At the r²SCAN+rVV10 level, the band of the bend of SiH bonded to three Si (the higher in wavenumber of 2 such; one mode per cell) at the reacting site before the step SiH3CH3(g) → SiH2CH3* + H* (at two bonded surface atoms (bare Si and bare Si)) on otherwise H-passivated (110) surface of Si (1.3 nm² cell) (remark: not checked against measurements; this method's intensities are noisy on Si and Ge, and weak ones by twofold or more) shows an integrated IR absorption intensity per cell, polarised along the surface normal of 0.3 km/mol.

At the DFT-PBEsol level, the band of the Si-N stretch of NH bonded to Hf and Si (mixed with the motion of the slab's own bonds; one mode per cell) at the reacting site after the step N-H* + HfCl4 → N-HfCl3* + HCl on α-cristobalite SiO2(101) surface with 4.9 NH2/nm² (1.6 nm² cell) (remark: not checked against measurements; one of several forms of this termination; the product may have lower forms) shows an integrated IR absorption intensity per cell, polarised along the surface normal of 39 km/mol.